Crystal, Space group, Theory, ΔE_hull [meV atom⁻¹], Cohesive energy (E_coh) [eV/atom], Density ρ [g/cm^3], DFT+SOC formation energy [eV/atom]
CaTeO4, "P21/c, No. 14", DFT (r2SCAN), 30, 4.55, 4.98, -1.921